Simulation summary

With DFT-r2SCAN, we obtain for a substitutional Si impurity at the O site in ordered Mg0.5Zn0.5O in Pmc2_1, orthorhombic (ordered alloy structure, 2a position with a local environment of 2 Mg and 2 Zn, site–neighbour distances averaging 1.98 Å) a nearest-neighbour Si–O distance, charge state +6 of 1.63 Å, an off-center displacement of Si (charge state +6) of 1.80 Å, a nearest-neighbour Si–O distance, charge state +4 of 1.68 Å, an off-center displacement of Si (charge state +4) of 1.90 Å, a nearest-neighbour Si–O distance, charge state +3 of 1.69 Å and an off-center displacement of Si (charge state +3) of 2.01 Å.
Calculations on a substitutional Si impurity at the O site in rhombohedral barium titanate with DFT-HSE06 (remark: this charge state isn't settled) yield a nearest-neighbour Si–O distance, charge state +6 of 1.67 Å, an off-center displacement of Si (charge state +6) of 1.97 Å, a nearest-neighbour Si–O distance, charge state +4 of 1.63 Å, an off-center displacement of Si (charge state +4) of 1.57 Å, a nearest-neighbour Si–O distance, charge state +2 of 1.70 Å and an off-center displacement of Si (charge state +2) of 1.06 Å.